Calculated properties

tetragonal Hf2Ge (112)/hexagonal Ru (0001) stack by r²SCAN+rVV10 => ideal work of separation 4.49 J/m2, shortest interfacial contact distance 2.51 angstrom, contact potential V_c -1.42 eV
Fm-3m Pd(100) on Pnma SrRuO3(010) by r²SCAN+rVV10 => ideal work of separation 2.43 J/m2, shortest interfacial contact distance 2.00 angstrom, contact potential V_c 0.375 eV
vertical Mo0.5W0.5Se2/MoSSe heterostructure of monolayers by r²SCAN+rVV10 with HSE06 band edges => conduction-band edge of Mo0.5W0.5Se2 above that of MoSSe -0.0188 eV
cubic CuBr (110)/cubic TiCoSb (110) stack by r²SCAN+rVV10 => ideal work of separation 1.55 J/m2, shortest interfacial contact distance 2.47 angstrom, dipole-induced potential shift at the interface 0.0645 eV
layered LiNbO2 (0001) on tetragonal Ba2OTe (001) by r²SCAN+rVV10 with HSE06 band edges => valence-band edge of LiNbO2 above that of Ba2OTe 1.14 eV, conduction-band edge of LiNbO2 above that of Ba2OTe 1.08 eV
trigonal Te (10-10)/trigonal BaMg2P2 (0001) stack by r²SCAN+rVV10 => ideal work of separation 0.544 J/m2, shortest interfacial contact distance 2.60 angstrom, dipole-induced potential shift at the interface 0.892 eV
cubic C (100)/SiO2 (001) (P41212) stack by r²SCAN+rVV10 => shortest interfacial contact distance 1.40 angstrom, dipole-induced potential shift at the interface -1.18 eV
cubic RbGeI3 (110)/orthorhombic Ag2SO4 (011) stack by r²SCAN+rVV10 => ideal work of separation 0.404 J/m2, shortest interfacial contact distance 2.85 angstrom, dipole-induced potential shift at the interface -0.543 eV
Fe6ZrGe4 (space group R-3m) by r²SCAN => calculated band gap 0.00 eV
B solute in Cu at 800 K by r²SCAN => Gibbs energy of GB segregation -1.38 eV, solute segregation energy at the strongest trapping site -1.69 eV, ΔV per solute atom 10.3 Å3
rhombohedral MoS2 (0001)/cubic GaP (110) stack by r²SCAN+rVV10 => ideal work of separation 0.271 J/m2, shortest interfacial contact distance 3.37 angstrom, dipole-induced potential shift at the interface 0.0793 eV
P63/mmc La(0001) on I-4 Ni3P(110) by r²SCAN+rVV10 => ideal work of separation 3.04 J/m2, shortest interfacial contact distance 2.58 angstrom, contact potential V_c -1.47 eV
orthorhombic SiSe2 (100)/orthorhombic InSbS3 (001) stack by r²SCAN+rVV10 => ideal work of separation 0.163 J/m2, shortest interfacial contact distance 3.34 angstrom, dipole-induced potential shift at the interface -0.218 eV
Al in contact with Cd2SeTe (110) by r²SCAN with HSE06 band edges (remark: this method failed a lab check: a barrier's change between two contacts on one III–V crystal; this method failed a lab check: a barrier's change between two nitrides or other such compounds on Si or Ge) => E_c − E_F at the interface -0.0839 eV, E_F − E_v at the interface 1.18 eV
cubic GaP (110)/cubic Cu3NbSe4 (110) stack by r²SCAN+rVV10 => ideal work of separation 0.876 J/m2, shortest interfacial contact distance 2.20 angstrom, dipole-induced potential shift at the interface 0.343 eV
Im-3m Nb(111) on P63/mmc Sc2O2S(0001) by r²SCAN+rVV10 => shortest interfacial contact distance 2.03 angstrom, dipole-induced potential shift at the interface 0.535 eV
InAs/InAs0.8125P0.1875 heterojunction, coherently strained to (001)-oriented InP0.75Sb0.25 by HSE06+SOC => conduction-band edge of InAs0.8125P0.1875 above that of InAs 0.0855 eV, valence-band edge of InAs above that of InAs0.8125P0.1875 0.0868 eV, calculated energy gap of InAs 0.306 eV, calculated energy gap of InAs0.8125P0.1875 0.478 eV
Fm-3m Cu(100) on P212121 BaSiO3(001) by r²SCAN+rVV10 => shortest interfacial contact distance 2.09 angstrom, dipole-induced potential shift at the interface 2.21 eV
Fm-3m Pd(100) on Pnma LaScO3(100) by r²SCAN+rVV10 with HSE06 band edges (remark: this method failed a lab check: a barrier's change between two metals on one substrate) => E_c − E_F at the interface 2.86 eV, E_F − E_v at the interface 2.98 eV
Al0.625Ga0.375N/Al0.5Ga0.5N heterojunction, coherently strained to (0001)-oriented GaN by HSE06+SOC (remark: this method failed a lab check: barrier for holes) => valence-band edge of Al0.625Ga0.375N above that of Al0.5Ga0.5N -0.0195 eV
tetragonal Si3Ge (110) [diamond structure (100)] on tetragonal Pb2ZrTiO6 (100) [perovskite (110)], coincidence cell 2 by r²SCAN+rVV10 with HSE06 band edges => valence-band edge of Si3Ge above that of Pb2ZrTiO6 2.74 eV
tetragonal InGaAs2 (100) [zincblende (110)] on monoclinic ScNbO4 (110), coincidence cell 2 by r²SCAN+rVV10 with HSE06 band edges => valence-band edge of InGaAs2 above that of ScNbO4 3.65 eV, conduction-band edge of InGaAs2 above that of ScNbO4 -0.930 eV
cubic CdSe (110)/tetragonal CuGaSe2 (101) stack by r²SCAN+rVV10 => ideal work of separation 0.597 J/m2, shortest interfacial contact distance 2.41 angstrom, dipole-induced potential shift at the interface -0.0922 eV
stack of two Pt2SbTe2 monolayers by r²SCAN+rVV10 => out-of-plane interlayer stiffness 86.4 GPa/nm, shear-mode force constant per unit area 49.3 GPa/nm, vdW gap between facing atomic planes 2.61 angstrom
Yb3Ge5 on InAlP2(001) by r²SCAN with HSE06 band edges (remark: this method failed a lab check: a barrier's change between two contacts on one III–V crystal; this method failed a lab check: a barrier's change between two nitrides or other such compounds on Si or Ge) => E_c − E_F at the interface 0.697 eV, E_F − E_v at the interface 1.53 eV
fcc Ag (111)/tetragonal Y2BiO2 (103) stack by r²SCAN+rVV10 => ideal work of separation 1.25 J/m2, shortest interfacial contact distance 2.44 angstrom, contact potential V_c 0.703 eV
NiSi2 in contact with InP (110) by r²SCAN with HSE06 band edges (remark: this method failed a lab check: a barrier's change between two contacts on one III–V crystal; this method failed a lab check: a barrier's change between two nitrides or other such compounds on Si or Ge) => E_c − E_F at the interface 0.366 eV, E_F − E_v at the interface 0.970 eV
monoclinic HfO2 (11-1) on tetragonal CdZnTe2 (100) [zincblende (110)] by r²SCAN+rVV10 with HSE06 band edges => valence-band edge of HfO2 above that of CdZnTe2 -2.55 eV, conduction-band edge of HfO2 above that of CdZnTe2 1.58 eV
Ru (0001)/LaAlO3 (11−20) by r²SCAN+rVV10 (remark: this method failed a lab check: a work of adhesion's change between two substrates) => ideal work of separation 1.47 J/m2, metal–substrate work of adhesion W_a (not exceeding 2σ_metal) 1.47 J/m2, equilibrium wetting angle θ_eq 123 deg
MoSTe on HfNI by r²SCAN+rVV10 with HSE06 band edges (remark: this method failed a lab check: barrier for holes) => valence-band edge of HfNI above that of MoSTe -0.476 eV
InOBr on PtTeSe by r²SCAN+rVV10 with HSE06 band edges => conduction-band edge of InOBr above that of PtTeSe 0.255 eV
monoclinic MoO2 (10-1)/zinc-blende AlSb (110) stack by r²SCAN+rVV10 => shortest interfacial contact distance 1.73 angstrom, dipole-induced potential shift at the interface 0.309 eV